Simulation summary

ScTaGa in P4/nmm by PET-OMat-S (machine-learned potential) → lowest optical phonon at the zone centre (negative if imaginary) 101.7 cm⁻¹